Formula	Space group	Theory	Result
Ga$_{2}$AuMg	Cmcm, no. 63	r2SCAN	volume 17.9 Å³ per atom
SrCuMgP$_{2}$O$_{8}$	P$\bar{1}$, no. 2	r2SCAN shifted to the HSE06 gap	refractive index at 589 nm (at 41° from b) 1.63; refractive index at 589 nm (at 45° from a) 1.69; refractive index at 589 nm (at 13° from c) 1.69
Mn2(HPO3)F2	Pnma	r2SCAN+U	quadrupole coupling size (H) 0.121 MHz; highest NQR line (H) 0.091 MHz; field gradient Vzz (P) -2.84 ×10²¹ V/m²; field gradient's asymmetry (P) 0.12; field gradient Vzz (F) -4.91 ×10²¹ V/m²; field gradient's asymmetry (F) 0.39
K2Nb3Br9	C2/m	HSE06	calculated band gap 1.43 eV